Compound & Symmetry & Case & Theory & Remark & E$_{surf}$ [J/m2] \\
\hline
Mg2YAu & Cmcm & (100) surface, 10.9 Å film & r2SCAN+SOC & doubtful: it includes the strain energy of another functional's geometry & 1.13 \\
orthorhombic BaSrCdAs$_{2}$ (barium strontium cadmium arsenide) & Cmc2$_{1}$ & (110) facet, 8.7-Å-thick slab & DFT-PBEsol & - & 0.86 \\
rhombohedral V$_{2}$Mo$_{2}$Al$_{3}$ intermetallic & R$\bar{3}$m & (0001) facet, 12.3-Å-thick slab & PET-OMAD-S (machine-learned potential) & - & 2.02 \\
tetragonal Cu$_{3}$In intermetallic & I4/mmm & (100) facet, 3.8-Å-thick slab & DFT-PBEsol & - & 1.28 \\